Computed values

Q: What does LDA give for Cd5Zn2Se3Te4 [R3m] (remark: doubtful: it includes the strain energy of another functional's geometry)?
A: The formation energy is -0.4 eV per atom.

Task: estimate the HSE06 result for Cl1 Cs2 I3 Pb1 [Immm].
Answer: formation energy -1.5 eV per atom

Task: estimate the HSE06 result for LiCu2InTiSe4 [P-42m].
Answer: formation energy -0.8 eV per atom

Q: What does r²SCAN give for Al3NO7 [R3m]?
A: The formation energy is -2.2 eV per atom.

Q: What does r²SCAN give for Rb1 Sc1 Te2 [R3̄m]?
A: The formation energy is -1.5 eV per atom.

Q: What does HSE06 give for Ag1 Au4 Hf1 [C2/m]?
A: The formation energy is -0.3 eV per atom.

Task: estimate the SevenNet-l3i5 (machine-learned potential) result for SrCaAgN [Cmcm].
Answer: formation energy -0.6 eV per atom

Task: estimate the RPA@r2SCAN result for BaAsO3 [Fm-3m].
Answer: formation energy -2.1 eV per atom

Q: What does HSE06 give for Al4 N2 P1 Sb1 [Amm2] (remark: doubtful: it includes the strain energy of another functional's geometry)?
A: The formation energy is -0.5 eV per atom.

Q: What does MS-B86bl give for ZrV2N [Cmmm]?
A: The formation energy is -0.7 eV per atom.

Q: What does SevenNet-0 (machine-learned potential) give for TiMoCo4Ag2 [P-4m2]?
A: The formation energy is 0.2 eV per atom.

Q: What does rSCAN give for Bi1 I6 In1 K2 [R3] (remark: doubtful: it includes the strain energy of another functional's geometry)?
A: The formation energy is -1.1 eV per atom.

Q: What does SevenNet-l3i5+D3(BJ) (machine-learned potential) give for C4H12Br4FeAs [F-43m]?
A: The formation energy is -0.3 eV per atom.

Q: What does MACE-MPA-0 (machine-learned potential) give for Mn1 Ni2 V1 [I4/mmm]?
A: The formation energy is -0.2 eV per atom.

Task: estimate the MS0 result for Bi1 O6 Sr2 Ta1 [Fm3̄m].
Answer: formation energy -2.6 eV per atom

Task: estimate the vdW-DF2 result for C₁₆H₂₂Br₆F₂N₂Sn [P1̄].
Answer: formation energy -0.4 eV per atom

Q: What does r2SCAN+D3(BJ) give for As1 Lu1 O3 [R3m]?
A: The formation energy is -2.6 eV per atom.

Task: estimate the WC result for Al4 As3 N2 Sb1 [I4̄m2] (remark: doubtful: it includes the strain energy of another functional's geometry).
Answer: formation energy -0.4 eV per atom

Task: estimate the r²SCAN result for Ru7 Ta1 [Fm3̄m].
Answer: formation energy 0.0 eV per atom

Q: What does r²SCAN give for CoV3Ge2 [P3m1] (remark: doubtful: it includes the strain energy of another functional's geometry)?
A: The formation energy is -0.2 eV per atom.

Task: estimate the PBEsol result for Co4 Fe1 Ni8 [C2/m].
Answer: formation energy 0.0 eV per atom

Q: What does r²SCAN give for Ag1 Cu1 Ge1 S3 [Cm]?
A: The formation energy is -0.4 eV per atom.

Task: estimate the HSE06 result for Cu2ZrTe3 [Imm2].
Answer: formation energy -0.5 eV per atom

Q: What does PET-MAD-S 1.6 (machine-learned potential) give for As4SeS [P-3m1] (remark: doubtful: it includes the strain energy of another functional's geometry)?
A: The formation energy is 0.0 eV per atom.